Computed values

crystal & space group & case & method & remark & result \\
\hline
interstitially incorporated O$_{2}$ molecule in underdense amorphous InGaZnO$_{4}$ (density 5.53 g cm⁻³) & - & site next to a void, relaxing at q = 0 to triplet O$_{2}$ with no O–metal bonds & DD-PBE0 & a learned potential made the glass; not checked against measurements, and a related check on crystals missed; one site in one model; includes a lasting rearrangement of the glass & (0/2-) charge transition level below the CBM 0.91 eV; (-/2-) charge transition level below the CBM 0.82 eV \\
In-Zn-O in the amorphous phase (In:Zn at. ratio 1:3) & - & In atom (bonded to 5 O at 2.12 to 2.20 Å), pristine, quenched model 3 & HSE06 on r2SCAN geometries & such values missed their lab check, which had only other elements; a learned potential made the glass & C_Q(¹¹⁵In) -116 MHz \\
water attack on SiH(SiH$_{3}$)$_{2}$-H (a cluster analogue of silicon) with Si–H bond rupture in aqueous media & - & 1 further explicit water, in pure water, direct path with no adduct & r2SCAN-D4/SMD//B3LYP-D4 & this method missed its lab check & ΔG‡(25 °C, largest rise from reactants or any earlier minimum) 143.3 kJ mol⁻¹; log10 of the Eyring rate constant per bond (s⁻¹) in pure water at 25 °C -12.3 \\
the aqueous equilibrium [Cu(C2H3N3)(H2O)5]²⁺ ⇌ [Cu(C2H2N3)(H2O)5]⁺ + H⁺ & - & ligand, in any protonation state: 1,2,4-triazole & r2SCAN-D4/SMD//B3LYP-D4 with 12 explicit outer waters & the same calculation in ωB97M-V/SMD missed its lab check; the method's mean absolute error on like measurements is 2.6 log units & −log K$_{a}$ at 25 °C 2.7 \\
V_O near the Si$_{4}$O$_{5}$N$_{2}$/Si(001) interface & - & 1.9 Å into the amorphous Si4O5N2 from interface 1, total charge 0, reaction: Si-Si + H2 → Si-H + H-Si & r2SCAN & one path at one site in one model; not checked against measurements & forward barrier height 1.77 eV; reverse reaction barrier 2.12 eV; ΔE$_{rxn}$ -0.35 eV \\
monoclinic HfO2 & P21/c & C on O's site next to interstitial H, on the O site with 3 Hf neighbours at a mean 2.08 Å, net spin 1 μB at charge +2 and 0 μB at charge +1 & DD-r2SCAN & it has rearranged away from the named sites; one charge is never the lowest (negative U); the host also self-traps holes; such barriers missed their lab check, and real ones can be far lower & classical hole capture barrier at charge +1 from the configuration coordinate diagram 0.69 eV; hole capture barrier from Marcus theory (initial charge state +1) 0.67 eV \\
Me-amd* + SiH* formation from SiHN(C(CH$_{3}$)(NCH$_{3}$))(CH$_{3}$)* on (111)-oriented, Si-terminated CoSi$_{2}$ & - & Me-amd: N,N'-dimethylacetamidinate & RPBE//rev-vdW-DF2 & - & transition-state energy relative to the adsorbed reactant 1.21 eV \\
amorphous fluorinated silicon oxide (SiOF) with 7 at.% fluorine (simulation cell Si$_{36}$F$_{8}$O$_{68}$) & - & reaction Si-O + HCl → Si-Cl + H-O of one molecule with one Si-O bond, breaking one 1.62 Å bond, chosen for its low saddle-point energy, between an attacked Si with 4 O ligands and a leaving O linking 2 Si at an angle of 131° & rev-vdW-DF2 on r2SCAN+rVV10 geometries & barely checked against measurements; the glass is a bond-switching model; probably about 0.2 eV too low, to judge by coupled cluster on molecules; leaves out any barrier to the bond's final parting; a higher saddle may lie on the way & transition-state energy relative to the gas-phase molecule and pristine glass 0.85 eV; reaction barrier measured from the molecule's most stable state beside the bond 1.14 eV \\
two H trapped at one O vacancy in amorphous In–Ga–Zn–O with an In:Ga:Zn cation ratio of 1:2:1 & - & per-site values, averaged & DD-PBE0 & a learned potential made the glass; not checked against measurements & reaction energy of H$_{2}$ gas with the vacancy to fill it, per H atom, charge 0 empty and 0 filled, Fermi level at the conduction band edge (CBM), negative if favorable 0.11 eV; reaction energy of H$_{2}$ gas with the vacancy to fill it, per H atom, charge +2 empty and 0 filled, Fermi level at the conduction band edge (CBM), negative if favorable -0.57 eV \\
O$_{2}$* on Al-terminated RuAl(100) & - & - & detailed balance with unit sticking on rev-vdW-DF2 & this method missed its lab check on binding energies & base-10 logarithm of the desorption rate constant in s⁻¹ at 200 °C -19.9; base-10 logarithm of the desorption rate constant in s⁻¹ at 300 °C -13.7; base-10 logarithm of the desorption rate constant in s⁻¹ at 400 °C -9.3 \\
Mo & No. 229 & suspended (100)-oriented film, 0.16 nm in thickness,, 1-atom-thick layer & RPBE on rescaled r2SCAN geometries & the relaxation wasn't fully converged & g(E$_{F}$), electronic density of states per atom at the Fermi level 2.07 states/(eV atom) \\
gas-phase dissociative electron attachment e⁻ + GeCl2(NCMe) → GeCl(NCMe)⁻ (as loosely held pieces) + Cl & - & NCMe: acetonitrile & CCSD(T)//ωB97X-D3(BJ) & not checked against measurements & thermochemical threshold at 0 K 2.68 eV \\
amorphous SiO$_{2}$ with a surface F coverage of 4.1 nm⁻² & - & etch step (*O)SiF3 + HF(g) + HF(g) → *OH + HF(g) + SiF4(g) (HF breaking the last Si-O back bond, with a second HF as the proton's relay; once the site has reacted with 1 HF), Si site, reactant r(Si-F) = 1.56, 1.57, 1.57 Å and r(Si-O) = 1.61 Å, rupture of the 1.61 Å bond, A$_{cell}$ = 1.45 nm² & transition-state theory on r2SCAN+rVV10 & this method missed its lab check on barriers; one patch of a glass that a learned potential made; one site of one small amorphous model; the surface is metastable, as it has a lower form & log10(k/s⁻¹) for barrier crossing from the adsorbed state at 25 °C -0.1; log10(k/s⁻¹) for barrier crossing from the adsorbed state at 250 °C 4.7; log10(k/s⁻¹) for barrier crossing from the adsorbed state at 600 °C 7.1 \\
O at the (10-13)[1-210] symmetric tilt grain boundary in hcp Ru & - & interstitial, 1.5 solute atoms per nm² & LAK + Landauer transport & the same calculation in r2SCAN missed its lab check on pure metals' clean boundaries; may not be converged & change in specific resistance relative to the clean grain boundary 0.060 fΩ m²; RA 0.379 fΩ m²; mean probability of electron backscattering at the interface 40.2 %; Landauer conductance per unit area 1.060 ×10¹⁵ S/m² \\
Cl on O's site in amorphous In-Ga-Zn oxide (In:Ga:Zn = 5:1:3) & - & at an O site originally bonded to Ga at 1.79 Å, Zn at 1.88 Å, In at 2.10 Å, Fermi level at the conduction band minimum, against ½Cl2 and ½O2 & r2SCAN & a learned potential made the glass; not checked against measurements; one site in one model; in a larger cell the conduction band may take its electrons & E$_{f}$ (q = -1) 3.82 eV \\
β-phase Si$_{3}$N$_{4}$ (0001) surface with areal densities of 6.0 NH$_{2}$/nm² and 6.0 NH/nm² & - & band of the symmetric N-H stretch of NH2 bonded to Si (one mode per cell) at the reacting site before the step N-MoF5* + NH3 → N-MoF4(NH2)* + HF (earlier: MoF6 binds at N-H and loses F as HF; one surface proton had also moved), 1.5 nm² supercell & rev-vdW-DF2 & such values missed their lab check in r2SCAN+rVV10 & harmonic vibrational frequency 3402 1/cm \\
amorphous phase of In-Ga-Zn-O with 1:3:2 cation stoichiometry & - & O atom (bonded to 2 In and 1 Ga; 2.92 Å from the defect) at interstitial H (charge -1; as H on metal; nearest metals In at 1.7 Å, Zn at 1.9 Å, Ga at 2.3 Å, Ga at 2.9 Å and In at 3.3 Å) & HSE06 on r2SCAN geometries & such values missed their lab check; a learned potential made the glass; usually not the lowest form at this charge & electric quadrupole coupling constant C_Q of the O-17 nucleus 3.20 MHz \\
zincblende AlP & - & N replacing P, defect charge q = 0, n$_{def}$ = 1 × 10^20 cm^-3, T = 300 K, RTA solution & r2SCAN + T-matrix and Boltzmann transport & this method missed its lab check & vibrational frequency below which modes carry 50% of the phonon heat flux 2.5 THz; Λ$_{ph}$ at 50% cumulative κ$_{ph}$ 370 nm \\
bare anatase-phase TiO$_{2}$ (101) substrate & - & O atom (bonded to H and C, and to Ti of the surface) of intact adsorbed MeOH, 0.86 nm⁻² coverage & HSE06 ΔSCF on r2SCAN+rVV10 geometries & not checked against measurements & O 1s core-level shift relative to O bonded to H and C in gas-phase methanol 0.19 eV \\
SiH(NMe2)3 adsorbed on bare W(110) & - & undissociated, 0.88 molecules/nm² & r2SCAN+rVV10 & at best metastable, as a reacted form is lower in r2SCAN+rVV10 & deformation energy of the substrate 0.41 eV; adsorbate distortion energy 3.04 eV; interaction energy of the strained adsorbate and surface in the distortion/interaction analysis -5.73 eV; nonlocal vdW term of the adsorption energy -1.18 eV \\
hydroxylated rutile SnO$_{2}$ (110) surface with terminal and bridging OH densities of 4.7 and 4.7 nm⁻² respectively & - & reaction O-H* + InCl3 → O-InCl2* + HCl (first ligand exchange), surface cell area 1.29 nm² & transition-state theory on HSE06-D3(BJ)//r2SCAN+rVV10 & r2SCAN+rVV10 missed its lab check on barriers; other bonds change too; sensitive to the slab's thickness; the products lie above the transition state & log10(k/s⁻¹) from the adsorbed state at 100 °C -1.7; log10(k/s⁻¹) from the adsorbed state at 200 °C 1.3; log10(k/s⁻¹) from the adsorbed state at 300 °C 3.3; log10(k/s⁻¹) from the adsorbed state at 400 °C 4.7 \\
a shorted capacitor of tetragonal (P4mm) BaTiO3 (001) between Pt(001) electrodes & - & 17 cation planes thick, ending in BaO, at -3% biaxial strain, fcc Pt strained to fit the film, single domain & TASK on r2SCAN+rVV10 geometries & not checked against measurements; an interface reacted & E$_{⊥}$ in the film (normal to the film plane, negative if opposing P) 0.8 MV/cm \\
Ge + Zr system (two neutral atoms in free space) & - & most stable electronic state found & scalar-relativistic r2SCAN & - & E$_{HOMO}$ at R = 2.2 Å -4.39 eV \\
AlN(0001) with a full mixed monolayer on the first-layer Al atoms (75% OH, 25% H$_{2}$O) & - & band of the O-H stretch of hydrogen-bonded OH2 bonded to Al (the 5th highest in wavenumber of 6 such; one mode per cell), 1.0 nm² supercell & rev-vdW-DF2 & not checked against measurements; the slab has an unscreened polarization field & out-of-plane IR intensity per cell 2.3 km/mol \\